Computed values

O2 Se1 Y2 (space group P-3m1, no. 164) by r²SCAN + SOC → VB spin splitting 0.00 meV, spin-splitting parameter α of the valence band 0.00 eV Å, SOC-induced conduction-band spin splitting 0.00 meV, SOC-induced spin-splitting parameter α (conduction band) 0.00 eV Å
Li4 S8 Sb1 Y3 (space group R-3m, no. 166) by r²SCAN + SOC → VB spin splitting 0.00 meV, spin-splitting parameter α of the valence band 0.00 eV Å, SOC-induced conduction-band spin splitting 0.00 meV, SOC-induced spin-splitting parameter α (conduction band) 0.00 eV Å
C1 Na2 O7 Si1 Sn1 (space group P2_1/m, no. 11) by r²SCAN + SOC → VB spin splitting 0.00 meV, spin-splitting parameter α of the valence band 0.00 eV Å, SOC-induced conduction-band spin splitting 0.00 meV, SOC-induced spin-splitting parameter α (conduction band) 0.00 eV Å
Ga(SO4)F (space group C2/c) by r²SCAN + SOC → VB spin splitting 0.00 meV, spin-splitting parameter α of the valence band 0.00 eV Å, SOC-induced conduction-band spin splitting 0.00 meV, SOC-induced spin-splitting parameter α (conduction band) 0.00 eV Å
C15H7F3N2OS (space group P-1, no. 2) by r²SCAN + SOC → VB spin splitting 0.00 meV, spin-splitting parameter α of the valence band 0.00 eV Å, SOC-induced conduction-band spin splitting 0.00 meV, SOC-induced spin-splitting parameter α (conduction band) 0.00 eV Å
ordered Ge0.75Si0.25Te (space group Pmn2_1, no. 31) by r²SCAN + SOC → VB spin splitting 110 meV, SOC-induced conduction-band spin splitting 10 meV
Ca1 F4 Na2 (space group I4_1/amd, no. 141) by r²SCAN + SOC → VB spin splitting 0.00 meV, spin-splitting parameter α of the valence band 0.00 eV Å, SOC-induced conduction-band spin splitting 0.00 meV, SOC-induced spin-splitting parameter α (conduction band) 0.00 eV Å
Cd2 Sb2 Sr1 (space group P-3m1, no. 164) by r²SCAN + SOC → VB spin splitting 0.00 meV, spin-splitting parameter α of the valence band 0.00 eV Å, SOC-induced conduction-band spin splitting 0.00 meV, SOC-induced spin-splitting parameter α (conduction band) 0.00 eV Å
NaSbTeO6 (space group P-31c) by r²SCAN + SOC → VB spin splitting 0.00 meV, spin-splitting parameter α of the valence band 0.00 eV Å, SOC-induced conduction-band spin splitting 0.00 meV, SOC-induced spin-splitting parameter α (conduction band) 0.00 eV Å
Ba2 Be1 H6 (space group P-3m1, no. 164) by r²SCAN + SOC → VB spin splitting 0.00 meV, spin-splitting parameter α of the valence band 0.00 eV Å, SOC-induced conduction-band spin splitting 0.00 meV, SOC-induced spin-splitting parameter α (conduction band) 0.00 eV Å
Hg1 I4 Na4 (space group I4/m, no. 87) by r²SCAN + SOC → VB spin splitting 0.00 meV, spin-splitting parameter α of the valence band 0.00 eV Å, SOC-induced conduction-band spin splitting 0.00 meV, SOC-induced spin-splitting parameter α (conduction band) 0.00 eV Å
H4 O4 P2 Zn1 (space group Pmma, no. 51) by r²SCAN + SOC → VB spin splitting 0.00 meV, spin-splitting parameter α of the valence band 0.00 eV Å, SOC-induced conduction-band spin splitting 0.00 meV, SOC-induced spin-splitting parameter α (conduction band) 0.00 eV Å
C12H18ClIrO (space group P-1, no. 2) by r²SCAN + SOC → VB spin splitting 0.00 meV, spin-splitting parameter α of the valence band 0.00 eV Å, SOC-induced conduction-band spin splitting 0.00 meV, SOC-induced spin-splitting parameter α (conduction band) 0.00 eV Å
Pt5 Sn5 Ta4 (space group I-4, no. 82) by r²SCAN + SOC → VB spin splitting 21 meV, spin-splitting parameter α of the valence band 0.19 eV Å, SOC-induced conduction-band spin splitting 43 meV, SOC-induced spin-splitting parameter α (conduction band) 0.41 eV Å
H1 P1 Rb1 (space group P1, no. 1) by r²SCAN + SOC → VB spin splitting 0.00 meV, SOC-induced conduction-band spin splitting 1 meV
C21H28N2O6 (space group P1, no. 1) by r²SCAN + SOC → VB spin splitting 0.00 meV, SOC-induced conduction-band spin splitting 0.00 meV
Cl5 Ga1 Hf1 (space group C2/c, no. 15) by r²SCAN + SOC → VB spin splitting 0.00 meV, spin-splitting parameter α of the valence band 0.00 eV Å, SOC-induced conduction-band spin splitting 0.00 meV, SOC-induced spin-splitting parameter α (conduction band) 0.00 eV Å
Cs1 Rb1 Te3 Ti1 (space group C2/m, no. 12) by r²SCAN + SOC → VB spin splitting 0.00 meV, spin-splitting parameter α of the valence band 0.00 eV Å, SOC-induced conduction-band spin splitting 0.00 meV, SOC-induced spin-splitting parameter α (conduction band) 0.00 eV Å
C13H7Cl3O3 (space group P-1) by r²SCAN + SOC → VB spin splitting 0.00 meV, spin-splitting parameter α of the valence band 0.00 eV Å, SOC-induced conduction-band spin splitting 0.00 meV, SOC-induced spin-splitting parameter α (conduction band) 0.00 eV Å
BaLaAgSe3 (space group Pnma) by r²SCAN + SOC → VB spin splitting 0.00 meV, spin-splitting parameter α of the valence band 0.00 eV Å, SOC-induced conduction-band spin splitting 0.00 meV, SOC-induced spin-splitting parameter α (conduction band) 0.00 eV Å
NaGaGeO4 (space group I-4) by r²SCAN + SOC → VB spin splitting 0.00 meV, SOC-induced conduction-band spin splitting 0.00 meV
BaTaN2 (space group Cmce) by r²SCAN + SOC → VB spin splitting 0.00 meV, spin-splitting parameter α of the valence band 0.00 eV Å, SOC-induced conduction-band spin splitting 0.00 meV, SOC-induced spin-splitting parameter α (conduction band) 0.00 eV Å
Cd3 F8 Tl2 (space group C2/m, no. 12) by r²SCAN + SOC → VB spin splitting 0.00 meV, spin-splitting parameter α of the valence band 0.00 eV Å, SOC-induced conduction-band spin splitting 0.00 meV, SOC-induced spin-splitting parameter α (conduction band) 0.00 eV Å
H2 Lu1 N1 O5 (space group P2_1, no. 4) by r²SCAN + SOC → VB spin splitting 7 meV, SOC-induced conduction-band spin splitting 1 meV
Ba1 Cl2 O6 (space group Fdd2, no. 43) by r²SCAN + SOC → VB spin splitting 1 meV, SOC-induced conduction-band spin splitting 0.00 meV, SOC-induced spin-splitting parameter α (conduction band) 0.08 eV Å
Br6 Na2 Zr1 (space group P-31m, no. 162) by r²SCAN + SOC → VB spin splitting 0.00 meV, spin-splitting parameter α of the valence band 0.00 eV Å, SOC-induced conduction-band spin splitting 0.00 meV, SOC-induced spin-splitting parameter α (conduction band) 0.00 eV Å
B2 O6 Sb1 Tl1 (space group Cc, no. 9) by r²SCAN + SOC → VB spin splitting 0.00 meV, SOC-induced conduction-band spin splitting 15 meV
Y2S2BrCl (space group Pmm2) by r²SCAN + SOC → VB spin splitting 0.00 meV, SOC-induced conduction-band spin splitting 0.00 meV
HfO2 (space group P21212) by r²SCAN + SOC → VB spin splitting 9 meV, spin-splitting parameter α of the valence band 0.10 eV Å, SOC-induced conduction-band spin splitting 0.00 meV, SOC-induced spin-splitting parameter α (conduction band) 0.06 eV Å
Cl3 La3 O6 U1 (space group P6_3/m, no. 176) by r²SCAN + SOC → VB spin splitting 0.00 meV, spin-splitting parameter α of the valence band 0.00 eV Å, SOC-induced conduction-band spin splitting 0.00 meV, SOC-induced spin-splitting parameter α (conduction band) 0.00 eV Å
BaSiS3 (space group C2/c) by r²SCAN + SOC → VB spin splitting 0.00 meV, spin-splitting parameter α of the valence band 0.00 eV Å, SOC-induced conduction-band spin splitting 0.00 meV, SOC-induced spin-splitting parameter α (conduction band) 0.00 eV Å
As1 Li3 Se4 (space group Pmn2_1, no. 31) by r²SCAN + SOC → VB spin splitting 12 meV, spin-splitting parameter α of the valence band 0.20 eV Å, SOC-induced conduction-band spin splitting 0.00 meV